First-principles data

At the DFT-HSE06 level, GeLiZn (P-6m2) (r2SCAN structure) shows an average Fermi velocity of 9.29 ×10⁵ m/s.
According to HSE06 (relaxed in HSE06), self-trapped holes (a peroxide at charge +2) in amorphous In-Zn oxide (In:Zn = 1:5) (on atoms within a few Å of an O site at the top of the valence band, originally bonded to Zn at 1.93 Å, Zn at 1.94 Å, Zn at 1.97 Å, Zn at 2.49 Å, Fermi level at the conduction band minimum, against the perfect film) (remark: a learned potential made the glass; not checked against measurements, and a related check on crystals missed; one site in one model) has a formation energy of the defect in the +2 charge state of 2.51 eV and a formation energy of the defect in the +1 charge state of 1.47 eV.
At the HSE06 on r2SCAN geometries level, a Zn atom (bonded to 4 O at 1.95 to 2.07 Å) in amorphous InGaZnO4 generated with a cooling rate of 3 K/ps (defect-free, quenched sample 2) (remark: such values missed their lab check; a learned potential made the glass) shows a ⁶⁷Zn quadrupole coupling constant (C_Q) of -20.3 MHz.
At the ωB97M-V//ωB97X-D3(BJ) level, the gas-phase dissociation La(OMe)⁺ → La + OCH3⁺ (rearranged) (remark: not checked against measurements; an atom's spin-orbit lowering may be too small) shows a fragmentation energy at 0 K of 6.80 eV.
At the rev-vdW-DF2 level, Ru(CO)2 adsorbed on the Ru(0001) surface precovered with 3.9 × 10^14 N atoms/cm² (1.02 nm² cell) (remark: the search may have missed a lower arrangement of the layer) shows a Bader net charge Q_ads of 0.21 e, a work function shift upon adsorption of 0.00 eV and a top harmonic vibrational frequency of the adsorbed species of 1990 cm-1.
According to HSE06 on r2SCAN geometries, a Ga atom (neighbours O at 1.85, 1.86, 1.86 and 2.00 Å; nearest metal In at 3.15 Å; 2.04 Å from the defect) at an O vacancy (charge +1; the missing O was bonded to 3 Ga; nearest metals Ga at 1.8 Å, Ga at 2.0 Å, Ga at 2.2 Å, Zn at 2.9 Å and Ga at 2.9 Å) in non-crystalline In–Ga–Zn oxide with [In]:[Ga]:[Zn] = 1:4:1 (remark: not checked against measurements; a learned potential made the glass; it may ionize in a larger cell; this method's Ga and In couplings were 30 to 70% too small in two measured radicals; the isotropic part lacks core polarization; this form is never the stable one in HSE06) has an isotropic hyperfine parameter for ⁶⁹Ga of 153 MHz, a principal value of A(⁶⁹Ga) with the smallest magnitude of 149 MHz, an intermediate-magnitude principal value of the ⁶⁹Ga hyperfine tensor of 149 MHz and a largest-magnitude principal component of the gallium-69 hyperfine interaction of 160 MHz.
According to DFT-PBEsol, interstitial N in a stack of amorphous Al2O3 between Mo(110) electrodes with 6.2 more O per nm² (1.3 Å from the electrode's outer plane at interface 1, 8.9×10¹³ per cm²) (remark: one site in one model; the defect moves or rebonds away from this site; only its sign was checked against measurements) has a change in electron barrier height, ΔΦ_B,n (positive = higher EWF) of 0.32 eV.
According to r2SCAN + transition-state theory with a kT/h prefactor, an O DB back-bonded to one Si near SiO2/Si(001), structure model 2 (3.4 Å into the amorphous SiO2 from interface 2, total charge 0, reaction: O-H → bare O + H in a nearby bond) (remark: one path at one site in one model; an end point may not be fully relaxed; not checked against measurements) has a log₁₀ of the forward reaction rate (s⁻¹) including zero-point energy at 125 °C of -29.7, a log₁₀ of the forward reaction rate (s⁻¹) including zero-point energy at 400 °C of -12.1, a log10 k_−1 (k_−1 in s⁻¹, reverse step, ZPE-corrected) at 125 °C of 8.6 and a log10 k_−1 (k_−1 in s⁻¹, reverse step, ZPE-corrected) at 400 °C of 10.6.
According to ωB97M-V/SMD//B3LYP-D4, the aqueous cleavage of the Si-O bond of SiF3-OSO2OH (a cluster model of SiO2 in sulfuric acid) by F⁻ (3 further explicit waters, etchant at 1 mol/L, associative path) (remark: this method missed its lab check) has a Gibbs free energy barrier at 25 °C (largest rise from the reactants or any preceding minimum) of 20.9 kJ mol⁻¹ and a base-10 logarithm of the per-bond Eyring rate in s⁻¹ at 25 °C and an etchant concentration of 1 mol L⁻¹ of 9.1.
At the DFT-r2SCAN level, Te on Cu's site at the extrinsic stacking fault on (111) in Cu (Fm-3m) (remark: not checked against measurements) shows a segregation energy at the site closest to the fault plane (negative = bound) of -0.171 eV.
At the RPA+rSE@PBEsol//r2SCAN+rVV10 level, AlMe3 adsorbed on hydroxylated bixbyite In2O3(111), with 3.4 bridging OH per nm² (coverage 0.56 per nm², intact) (remark: not checked against measurements; counts from the monomer, though the vapour can be largely dimers; at best metastable, as a reacted form is lower in r2SCAN+rVV10) shows a ΔE_ads (negative means binding) of -2.00 eV.
At the DFT-HSE06 level, Fe on Si's site in α-quartz SiO2 (P3221) (net spin 4 μB at charge 0 and 5 μB at charge -1, in a metastable form at charge -1) (remark: such energies were too low in their lab check) shows an E_em^vert (e⁻ capture, initial q = 0) of 4.12 eV, a vertical photoionization energy for electron emission from charge state -1 of 6.65 eV, an E_em^vert (h⁺ capture, initial q = -1) of 1.17 eV and an E_abs for hole photoemission to the valence band from q = 0 (vertical) of 3.70 eV.